First-principles data

Q: What does r2SCAN give for Rh$_6$NiFe in P4/mmm?
A: The volume is 13.3 Å³ per atom.

Task: estimate the r2SCAN result for YHfIn in P4/nmm.
Answer: largest spin moment within a sphere 0.40 μB

Q: What does r2SCAN give for HfTa2Si in Cmcm?
A: The permittivity at 633 nm (ε1) is 3.1 and the permittivity at 633 nm (ε2) is 23.

Q: What does r²SCAN+rVV10 give for SrTl$_2$LiBr$_5$ in Cmc2$_1$?
A: The quadrupole coupling size (Sr) is 17.3 MHz and the highest NQR line (Sr) is 2.87 MHz.

Q: What does r2SCAN give for Al$_3$Zn$_3$Ba in P2$_1$/m?
A: The mean Bader charge (Ba) is 1.15 e, the mean Bader charge (Zn) is -0.87 e and the mean Bader charge (Al) is 0.49 e.

Q: What does r2SCAN give for NaAsTeO$_6$ in P-31c?
A: The field gradient Vzz (Na) is -0.46 ×10²¹ V/m², the field gradient's asymmetry (Na) is 0.00, the quadrupole coupling size (Na) is 1.17 MHz, the highest NQR line (Na) is 0.585 MHz, the field gradient Vzz (As) is 1.52 ×10²¹ V/m² and the field gradient's asymmetry (As) is 0.00.

Q: What does r2SCAN give for Zr$_6$As$_2$O in C2/m?
A: The bulk modulus is 141 GPa.

Task: estimate the r2SCAN result for InZn$_2$Au$_4$Mg in R-3m.
Answer: plasma frequency 8.20 eV, rms Fermi velocity 13.3 ×10⁵ m/s, resistivity times mean free path 10.0 ×10⁻¹⁶ Ω m², lowest plasma frequency 7.90 eV, highest plasma frequency 8.34 eV and resistivity times mean free path along best axis 9.70 ×10⁻¹⁶ Ω m²